crystal, space group, case, method, Zr Bader charge q (ground state) [e], change in Zr Bader charge relative to the perfect crystal [e]
ZrSiO4, I41/amd, "La on Zr's site next to a vacancy of O, charge +1, atom: Zr with 7 O at 2.05 to 2.41 Å, 2.5 Å from the defect", r²SCAN, 2.73, -0.02
monoclinic zirconium(IV) oxide, -, "Te at the O position, charge +2, on the O site with 3 Zr at 2.05 to 2.16 Å, atom: Zr with 6 O at 2.03 to 2.29 Å and 1 Te at 2.63 Å, 2.5 Å from the defect", r²SCAN, 2.47, -0.19